1. YFe2Si2 (space group I4/mmm, no. 139): r²SCAN bulk elastic modulus 130 GPa
2. RhSbF6 (space group Fm-3m, no. 225): r²SCAN bulk elastic modulus 94 GPa